Computed values

TiSi2 [Fddd], freestanding (111) thin film (t = 0.87 nm), a < b < c setting, 14 atomic layers, Si-terminated on both faces with the cut 0.28 Å above the next Si layer, ordered H adlayer of 4.4 atoms/nm² on the top face, 300 K, current along [1-10] by PBEsol on rescaled r²SCAN geometries (remark: not checked against measurements) => ballistic conductance per width 3.74 G₀/nm, ballistic conductance per cross-sectional area 0.335 ×10¹⁵ S/m², ratio to the bulk's ballistic conductance per area 0.537, ratio to the bulk's conductivity (at the same constant relaxation time) 0.266
AlOs [Pm-3m], freestanding (110) thin film (t = 2.97 nm), at 300 K, for charge transport in the [1-10] direction in a slab of 14 atomic planes by PBEsol on rescaled r²SCAN geometries (remark: not checked against measurements) => ballistic conductance per width 36.8 G₀/nm, ballistic conductance per cross-sectional area 0.961 ×10¹⁵ S/m², ratio to the bulk's ballistic conductance per area 0.701, ratio to the bulk's conductivity (at the same constant relaxation time) 0.535
Ag [Fm-3m], free-standing 1.19 nm thick (111) film, 5 atomic layers, with 6.9 O atoms/nm² adsorbed in an ordered layer on the top face, 300 K, current along [10-1] by r²SCAN (remark: not checked against measurements; magnetic here, unlike the bulk, perhaps spuriously) => ballistic conductance per width 9.13 G₀/nm, ballistic conductance per cross-sectional area 0.597 ×10¹⁵ S/m², ratio to the bulk's ballistic conductance per area 0.658, ratio to the bulk's conductivity (at the same constant relaxation time) 0.463, share of the ballistic conductance in the majority spin channel 53 %, ratio to the clean film's ballistic conductance (along the same crystal direction) 0.647
Al3Ru2 [I4/mmm], freestanding (101) thin film (t = 1.86 nm), 31 atomic layers, symmetric Al termination, as-cut d_12 = 0.58 Å to the subsurface Al layer, T = 300 K, I ∥ [010] by RPBE on rescaled r²SCAN geometries (remark: not checked against measurements) => ballistic conductance per width 12.3 G₀/nm, ballistic conductance per cross-sectional area 0.505 ×10¹⁵ S/m², ratio to the bulk's ballistic conductance per area 1.06, ratio to the bulk's conductivity (at the same constant relaxation time) 0.729
Re [P63/mmc], freestanding (0001) thin film (t = 2.23 nm), at 300 K, for charge transport in the [1-100] direction in a slab of 10 atomic planes by RPBE on rescaled r²SCAN geometries (remark: not checked against measurements) => ballistic conductance per width 30.3 G₀/nm, ballistic conductance per cross-sectional area 1.04 ×10¹⁵ S/m², ratio to the bulk's ballistic conductance per area 0.947, ratio to the bulk's conductivity (at the same constant relaxation time) 0.932
ZrSi2 [Cmcm], freestanding (110) thin film (t = 0.48 nm), 8 atomic layers, symmetric Si termination, as-cut d_12 = 0.37 Å to the subsurface Si layer, T = 300 K, I ∥ [1-10] by PBEsol + non-self-consistent spin-orbit coupling on rescaled r²SCAN geometries (remark: not checked against measurements; partly reconstructed from the ideal cut) => ballistic conductance per width (Fermi level shifted by -0.2 eV) 1.66 G₀/nm, ballistic conductance per width (Fermi level shifted by -0.1 eV) 1.65 G₀/nm, ballistic conductance per width (Fermi level shifted by +0.1 eV) 2.24 G₀/nm, ballistic conductance per width (Fermi level shifted by +0.2 eV) 2.32 G₀/nm
TaC [Fm-3m], free-standing 1.16 nm thick (111) film, 9 atomic layers, both faces Ta-terminated, 300 K, current along [10-1] by r²SCAN (remark: not checked against measurements) => ballistic conductance per width (Fermi level shifted by -0.2 eV) 5.19 G₀/nm, ballistic conductance per width (Fermi level shifted by -0.1 eV) 4.97 G₀/nm, ballistic conductance per width (Fermi level shifted by +0.1 eV) 8.67 G₀/nm, ballistic conductance per width (Fermi level shifted by +0.2 eV) 9.44 G₀/nm
Os [P63/mmc], freestanding (0001) thin film (t = 1.08 nm), 5-atomic-layer slab, ordered O adsorption on the top side at a coverage of 7.7 × 10¹⁴ atoms/cm², conduction along [1-100] at 300 K by PBEsol on rescaled r²SCAN geometries (remark: not checked against measurements) => ballistic conductance per width (Fermi level shifted by -0.2 eV) 16.6 G₀/nm, ballistic conductance per width (Fermi level shifted by -0.1 eV) 17.0 G₀/nm, ballistic conductance per width (Fermi level shifted by +0.1 eV) 16.8 G₀/nm, ballistic conductance per width (Fermi level shifted by +0.2 eV) 17.2 G₀/nm
TaSi2 [P6222], freestanding (10-10) thin film (t = 1.61 nm), 23 atomic layers, symmetric Si termination, as-cut d_12 = 0.66 Å to the subsurface Si layer, T = 300 K, I ∥ [1-210] by PBEsol + non-self-consistent spin-orbit coupling on rescaled r²SCAN geometries (remark: not checked against measurements) => ballistic conductance per width (Fermi level shifted by -0.2 eV) 4.25 G₀/nm, ballistic conductance per width (Fermi level shifted by -0.1 eV) 4.54 G₀/nm, ballistic conductance per width (Fermi level shifted by +0.1 eV) 4.68 G₀/nm, ballistic conductance per width (Fermi level shifted by +0.2 eV) 4.21 G₀/nm
OsSi [Pm-3m], freestanding (110) thin film (t = 1.87 nm), at 300 K, for charge transport in the [001] direction in a slab of 9 atomic planes by PBEsol on rescaled r²SCAN geometries (remark: not checked against measurements) => ballistic conductance per width 16.0 G₀/nm, ballistic conductance per cross-sectional area 0.662 ×10¹⁵ S/m², ratio to the bulk's ballistic conductance per area 1.49, ratio to the bulk's conductivity (at the same constant relaxation time) 0.928
Au [Fm-3m], freestanding (111) thin film (t = 1.19 nm), 5-atomic-layer slab, ordered N adsorption on the top side at a coverage of 6.8 × 10¹⁴ atoms/cm², conduction along [1-21] at 300 K by RPBE on rescaled r²SCAN geometries (remark: not checked against measurements) => ballistic conductance per width (Fermi level shifted by -0.2 eV) 9.86 G₀/nm, ballistic conductance per width (Fermi level shifted by -0.1 eV) 9.43 G₀/nm, ballistic conductance per width (Fermi level shifted by +0.1 eV) 7.85 G₀/nm, ballistic conductance per width (Fermi level shifted by +0.2 eV) 8.19 G₀/nm
Ta2N [P-3m1], freestanding (10-10) thin film (t = 1.78 nm), 20 atomic layers, symmetric Ta termination, as-cut d_12 = 0.89 Å to the subsurface Ta layer, T = 300 K, I ∥ [0001] by PBEsol on rescaled r²SCAN geometries (remark: not checked against measurements; functionals differ widely on its moments) => ballistic conductance per width (Fermi level shifted by -0.2 eV) 14.9 G₀/nm, ballistic conductance per width (Fermi level shifted by -0.1 eV) 15.6 G₀/nm, ballistic conductance per width (Fermi level shifted by +0.1 eV) 15.8 G₀/nm, ballistic conductance per width (Fermi level shifted by +0.2 eV) 15.3 G₀/nm